Calculated properties

Calculations on ScVO4 (P2/c) with DFT-r2SCAN yield an effective mass of electrons of 3.31 m_e.
As measured, CoSn (P6/mmm) has a formation enthalpy of -7 kcal/mol (298 K). Calculations on CoSn (P2₁/m) with PET-OMat-S (machine-learned potential) yield a heat of formation of 0.0 eV per atom.
With DFT (LDA), we obtain for carbon disulphide (R-3c) (at 2 GPa) a lowest optical phonon frequency at Γ (imaginary shown as negative) of 19.23 cm^-1.
Calculations on Be₂PbS₃ (P-3m1) with DFT-r2SCAN yield a density of 5.409 g/cm^3, a mean nearest-neighbour (NN) spacing of 2.441 Å, an a-axis lattice constant of 3.497 Å, a cell parameter along the c axis of 9.319 Å and a ⟨d⟩ from the Be site to its 6 NNs of 2.379 Å.
With optB88-vdW, we obtain for HfTiRuPtSb₂ (Cc) (+0.8% uniaxial deformation along [010]) a calculated band gap of 1.0 eV.
Calculations on Ba₄Pt (Pm-3m) with DFT-PBEsol yield a density of electronic states g(E) within roughly 0.2 eV on either side of the Fermi level of 0.763 states/eV per atom, a Voigt–Reuss–Hill shear modulus of 11.17 GPa, an E_Hill of 28.19 GPa, a stiffness matrix element C11 of 37.60 GPa, a stiffness matrix element C12 of 10.78 GPa and a stiffness matrix element C44 of 9.89 GPa.
With DFT-PBEsol, we obtain for Cs₄Li₄PoTe₃ (I4mm) a stiffness matrix element C33 of 25.67 GPa, a stiffness matrix element C44 of 6.46 GPa, a Voigt-Reuss-Hill Poisson ratio ν_VRH of 0.263, a polycrystalline longitudinal sound velocity of 2.519 km/s, a polycrystalline transverse sound velocity of 1.428 km/s and an elastic Debye temperature θD of 145.3 K.
Calculations on Ti₄Ru₃Cu (Pmmm) with DFT-PBEsol (remark: without LO-TO splitting) yield a highest Γ-point phonon frequency of 300 cm^-1.
Calculations on KRbH₂F₄ (I422) with DFT (LDA) yield a heat of formation of -2.5 eV per atom.
Calculations on TiGeO4 (I-4m2) (-3.6% biaxial strain in the (110) plane, other dimensions held) with SG4 yield a lowest optical phonon frequency at Γ (imaginary shown as negative) of 182.6 cm^-1, a mean clamped-ion dielectric constant of 5.176 and a mean long-wavelength refractive index of 2.275.
Calculations on ordered Ge₀.₅Si₀.₅C (R3m) (+1% uniaxial deformation along [0001], cell otherwise fixed) with GFN1-xTB (tight binding) yield a strain energy of 1.507 meV/atom and a tension-positive uniaxial stress of 3.900 GPa.
With MS1, we obtain for InGaAl₂P₄ (Cm) ((001) plane strained biaxially by -4.5%) a strain energy of 46.24 meV/atom and a ⟨σ∥⟩ (tension positive) of -7.689 GPa.